DFT results

CoNiSi4 (R-3m, #166) | PBE | density 4.869 g/cm³ | mean distance to the nearest neighbour 2.316 Å | lattice constant a 3.810 Å | lattice constant c 18.71 Å | mean distance from the Ni site to its 8 nearest neighbours 2.353 Å
luzonite-type In3GaAs4 (P-43m) | PBEsol | formation energy -0.21 eV/atom
Zr2Rh (I4/mcm), -0.75% biaxial strain in the (001) plane | PET-OMat-S (machine-learned potential) | energy relative to the unstrained cell 1.139 meV/atom | mean in-plane stress, positive in tension -1.242 GPa
Si3CGe2 (P3m1, #156), ε_biax = -1% in the (10-10) plane | PBEsol | lattice constant c 8.989 Å | density 3.910 g/cm³ | mean distance to the nearest neighbour 2.136 Å | shortest distance from Ge to its first shell of neighbours 2.292 Å | longest distance from Ge to its first shell of neighbours 2.358 Å | strain normal to the (10-10) plane 0.768 %
HAlO2 (Pa-3, #205), +2.4% strain along the [001] axis, no transverse cell relaxation | PBEsol | mean electron effective mass 0.36 m_e
PtSnSe4 (P-3m1, #164), lattice fixed to that of SnPtS4 | r2SCAN+rVV10 | density of states within about 0.2 eV of the Fermi level 0.136 states/eV per atom
Mg4BaSi3 (P4/mmm, #123) | LDA | density of states within about 0.2 eV of the Fermi level 0.175 states/eV per atom
NiPt2CoGe4 (Pm, #6), +0.8% [100] uniaxial strain | r²SCAN | volume 14.7 Å³/atom
Ta2W2Ti (Cm, #8) | PBE | volume 17.0 Å³/atom
Ti2TaBa3O9 (P4/mmm, #123) | WC | density of states within about 0.4 eV of the Fermi level 0.186 states/eV per atom
Al8BC5 (R-3m, #166) | PBE (remark: doubtful) | density of states within about 0.4 eV of the Fermi level 0.167 states/eV per atom
ZnO (F-43m) | RPBE | formation energy -1.33 eV/atom; vs measured: ZnO (wurtzite, P63mc): formation enthalpy -350.5 kJ/mol (298.15 K)
GaYScN3 (P3m1, #156) | PBEsol (remark: without LO-TO splitting) | highest zone-center phonon frequency 612 cm-1
SnAgNi2 (Fm-3m, #225), +3% [111] uniaxial strain | PBEsol | computed band gap 0.00 eV
GaSe (gallium selenide), freestanding sheet, biaxially strained in plane by +0.75% | vdW-DF2 | lowest optical phonon at the zone centre (negative if imaginary) 53.90 cm⁻¹
HfZrO4 (Pc) | PBE | volume 11.7 Å³/atom